DFT results

The Li_Al-Ti_Al associate in w-AlN (charge -2, spin 1/2, about Cs symmetry, nucleus: Ti with 4 N at 1.86 to 2.16 Å, part of the defect and with the most spin) was studied in DD-PBE0 on HSE06 geometries (remark: transition-metal guests' couplings missed their lab check; the orbital term is left out, and may be large), where its ⁴⁷Ti anisotropic hyperfine coupling b (A∥ = a + 2b) equals 15.8 MHz.
A Ti_Mg center in rock-salt MgO (charge 0, spin 1, about C2h symmetry, nucleus: Ti with 6 O at 2.14 to 2.19 Å, part of the defect and with the most spin) was studied in hybrid DFT (HSE06) (remark: transition-metal guests' couplings missed their lab check; the orbital term is left out, and may be large), where its ⁴⁷Ti anisotropic hyperfine coupling b (A∥ = a + 2b) equals -6.89 MHz.